Computed values

[r²SCAN+rVV10] MgSiO3 (amorphous), reaction Si-O + H2 → Si-H + H-O of one molecule with one Si-O bond, at one 1.65 Å bond picked for a low transition state, with the attacked Si bonded to 4 O, and the leaving O to 1 Si and 2 Mg at angles of 93° and 113° to the bond, with the molecule beside it, before it reacts (remark: a learned potential made the glass): distance from the attacked Si to the leaving O = 1.65 Å, distance from the attacked Si to the molecule's attacking H = 2.95 Å, distance from the molecule's attacking H to the transferred H = 0.75 Å, distance from the leaving O to the transferred H = 2.74 Å